Computed values

Within HSE06+rVV10 on r²SCAN+rVV10 geometries, one V atom on a free-standing trigonal-prismatic (1H) MoTe2 monolayer lacking one Te atom in the upper face and the Te atom directly beneath it (adsorption site, 61-atom periodic sheet) is found to have an E_HOMO vs. vacuum level on the side with the atom of -5.02 eV and an ε_LUMO relative to E_vac on the atom's side of -3.98 eV. Within HSE06+rVV10 on r²SCAN+rVV10 geometries, one cadmium atom on an unsupported 1H-phase MoTe2 monolayer with one tellurium vacancy on the upper side (landing site when arriving from above, periodic 62-atom sheet) is found to have an E_HOMO vs. vacuum level on the side with the atom of -5.18 eV and an ε_LUMO relative to E_vac on the atom's side of -3.87 eV. Within r²SCAN+rVV10, one gallium atom on an unsupported 1H-phase MoTe2 monolayer with one tellurium vacancy on the upper side (landing site when arriving from above, periodic 62-atom sheet) is found to have an E_HOMO vs. vacuum level on the side with the atom of -5.01 eV and an ε_LUMO relative to E_vac on the atom's side of -4.57 eV. Within HSE06+rVV10 on r²SCAN+rVV10 geometries, one Nb atom on free-standing monolayer 1H-MoS2 with three empty S columns about one ring (where it lands, in a periodic sheet of 75 atoms) is found to have an E_HOMO vs. vacuum level on the side with the atom of -5.81 eV and an ε_LUMO relative to E_vac on the atom's side of -4.89 eV.